The (100) surface of Mg2SnSiN4 in I-4 (4.7 Å film) was studied in PBE, where its ionization energy equals 4.38 eV. A neutral N interstitial in InGaAlN3 in P3m1 (36-atom cell) was studied in PBE, where its net spin moment of the cell equals 0.998 μB and its largest spin moment on one atom equals 0.408 μB.